Computed values

compound & space group & theory & remark & energy of formation [eV/atom] \\
\hline
Ti3Hf2CN4 & C2/m, monoclinic & PBE & doubtful: it includes the strain energy of another functional's geometry & -1.7 \\
AlGaAsSb & Pmm2, orthorhombic & PW91 & doubtful: it includes the strain energy of another functional's geometry & -0.3 \\